harmonic transition-state theory on optB88-vdW//rev-vdW-DF2 predicts that the reaction MoO2Cl2* → MoO2Cl* + Cl* on Mo(110) precovered with 7.1 NH per nm² (1.12 nm² cell) (remark: the same calculation in rev-vdW-DF2 missed its lab check on clean surfaces' barriers; the layer rearranges into a higher form than its reference, and a lower one may exist; an adsorbed state may be short-lived; it may split as it lands; the layer has a lower arrangement that the search missed; the search may have missed a lower arrangement of the layer; may be too fast, as any rise to the separated fragments isn't counted) has a lg(k_fwd/s⁻¹) at 200 °C of 10.2, a lg(k_fwd/s⁻¹) at 300 °C of 10.7 and a lg(k_fwd/s⁻¹) at 400 °C of 11.0.

harmonic transition-state theory on rev-vdW-DF2 gives the transfer of one acetylacetonate ligand from adsorbed Ir(acac)3 to the Ir(211) surface to leave adsorbed Ir(acac)2 (acac: acetylacetonate) (remark: this method missed its lab check on barriers; DFT didn't follow the whole path) a lg(k_fwd/s⁻¹) at 200 °C of 1.1, a lg(k_fwd/s⁻¹) at 300 °C of 3.3, a lg(k_fwd/s⁻¹) at 400 °C of 4.9, a log10 of the backward rate constant in site⁻¹ s⁻¹ at 300 °C and unit coverages of -27.6 and a log10 of the reactive sticking coefficient at 300 °C of 0.0.

harmonic transition-state theory on r²SCAN+rVV10//rev-vdW-DF2 predicts that the surface reaction CFO_ads → CF_ads + O_ads on single-crystal Ru(0001) (remark: the same calculation in rev-vdW-DF2 missed its lab check on barriers) has a lg(k_fwd/s⁻¹) at 200 °C of 0.0, a lg(k_fwd/s⁻¹) at 300 °C of 2.2, a lg(k_fwd/s⁻¹) at 400 °C of 3.8 and a log10 of the backward rate constant in site⁻¹ s⁻¹ at 300 °C and unit coverages of -6.6.

harmonic transition-state theory on optB88-vdW//rev-vdW-DF2 gives the dissociation of adsorbed CH3N(C)CH2CH2NC into adsorbed CH3N(C)CH2CHNC and H on the Al/Co-terminated CoAl(110) surface (remark: the same calculation in rev-vdW-DF2 missed its lab check on barriers) a lg(k_fwd/s⁻¹) at 200 °C of 0.3, a lg(k_fwd/s⁻¹) at 300 °C of 2.6, a lg(k_fwd/s⁻¹) at 400 °C of 4.2 and a log10 of the backward rate constant in site⁻¹ s⁻¹ at 300 °C and unit coverages of 2.4.

harmonic transition-state theory on RPBE//rev-vdW-DF2 predicts that the reaction CH3OH* → CH3* + OH* on Rh(111) precovered with 1.9 acac per nm² (1.57 nm² cell, acac: acetylacetonate) has a lg(k_fwd/s⁻¹) at 200 °C of -7.5, a lg(k_fwd/s⁻¹) at 300 °C of -3.9, a lg(k_fwd/s⁻¹) at 400 °C of -1.3, a log10 of the backward rate constant in site⁻¹ s⁻¹ at 300 °C and unit coverages of -3.1 and a common logarithm of the reaction probability per surface collision from the gas phase at 300 °C, layer blocking not included of -20.9.

harmonic transition-state theory on rev-vdW-DF2 gives HCO* dissociation into CH* and O* on the Si-terminated C49-TiSi2(021) surface (a < c < b) (remark: this method missed its lab check on barriers) a lg(k_fwd/s⁻¹) at 200 °C of 10.0, a lg(k_fwd/s⁻¹) at 300 °C of 10.4, a lg(k_fwd/s⁻¹) at 400 °C of 10.8 and a log10 of the backward rate constant in site⁻¹ s⁻¹ at 300 °C and unit coverages of -6.5.

harmonic transition-state theory on optB88-vdW//rev-vdW-DF2 predicts that the elementary step *Al(CH3CH(CH2)CH3)Br → *Al(CH3CH(CH2)CH3) + *Br on the Al termination of γ-TiAl(110) (remark: the same calculation in rev-vdW-DF2 missed its lab check on barriers) has a lg(k_fwd/s⁻¹) at 200 °C of 11.2, a lg(k_fwd/s⁻¹) at 300 °C of 11.4, a lg(k_fwd/s⁻¹) at 400 °C of 11.5 and a log10 of the backward rate constant in site⁻¹ s⁻¹ at 300 °C and unit coverages of 12.1.

harmonic transition-state theory on RPBE//rev-vdW-DF2 predicts that H loss from cyclo[CH2CH2CHCHCH2CHCHCH]* to the surface, giving cyclo[CH2CHCHCH2CHCHCHCH]* + H*, on Cu(111) has a lg(k_fwd/s⁻¹) at 200 °C of -0.3, a lg(k_fwd/s⁻¹) at 300 °C of 2.0, a lg(k_fwd/s⁻¹) at 400 °C of 3.6 and a log10 of the backward rate constant in site⁻¹ s⁻¹ at 300 °C and unit coverages of 8.9.

harmonic transition-state theory on RPBE//rev-vdW-DF2 gives the reaction SiCl3I(a) → SiCl3(a) + I(a) on PtSi(011), Si termination, b < a < c axis convention (remark: the reactant is unbound in this method, so this means little) a lg(k_fwd/s⁻¹) at 200 °C of 7.4, a lg(k_fwd/s⁻¹) at 300 °C of 8.3 and a lg(k_fwd/s⁻¹) at 400 °C of 8.9.

harmonic transition-state theory on rev-vdW-DF2 gives the surface reaction WOCl4* + H* → WOCl3* + HCl* on the Si-terminated (112) surface of tetragonal WSi2 (remark: this method missed its lab check on barriers; the saddle is only one stage's, and another may be higher; a lower path, on which other bonds change too, may exist; the barrier may be far too high, as the path may not begin at the reactant's lowest pose; DFT didn't follow the whole path) a common logarithm of the rate constant of the forward reaction in s⁻¹ per site, at 200 °C and unit coverages of -8.0, a common logarithm of the rate constant of the forward reaction in s⁻¹ per site, at 300 °C and unit coverages of -4.3 and a common logarithm of the rate constant of the forward reaction in s⁻¹ per site, at 400 °C and unit coverages of -1.7.

harmonic transition-state theory on rev-vdW-DF2 gives loss of one I atom from adsorbed TiI₃ to the surface, forming TiI₂* and I*, on Al-terminated Al₃Ti(110) (remark: this method missed its lab check on barriers) a lg(k_fwd/s⁻¹) at 200 °C of 8.6, a lg(k_fwd/s⁻¹) at 300 °C of 9.3, a lg(k_fwd/s⁻¹) at 400 °C of 9.7 and a log10 of the backward rate constant in site⁻¹ s⁻¹ at 300 °C and unit coverages of 10.6.

harmonic transition-state theory on r²SCAN+rVV10//rev-vdW-DF2 predicts that the reaction Co(EtCp)2* + H* → Co(EtCp)* + EtCpH* on Si-terminated CoSi2(111) (EtCpH: 1-ethylcyclopentadiene) (remark: the same calculation in rev-vdW-DF2 missed its lab check on barriers; the path may rise further; only an estimate, as no saddle converged) has a common logarithm of the rate constant of the forward reaction in s⁻¹ per site, at 200 °C and unit coverages of -8.2, a common logarithm of the rate constant of the forward reaction in s⁻¹ per site, at 300 °C and unit coverages of -4.4, a common logarithm of the rate constant of the forward reaction in s⁻¹ per site, at 400 °C and unit coverages of -1.7 and a log10 of the backward rate constant in site⁻¹ s⁻¹ at 300 °C and unit coverages of -15.6.